We ran r²SCAN on HSE06 geometries on Cl on O's site next to interstitial O in monoclinic ZrO2 [P21/c] (charge -2, spin 1/2, on the O site with 3 Zr at a mean 2.09 Å, about C1 symmetry) and found that its integrated spin density summed over all Cl sites is 0.01 electrons, its integrated spin density summed over all O sites is 0.27 electrons and its integrated spin density summed over all Zr sites is 0.71 electrons.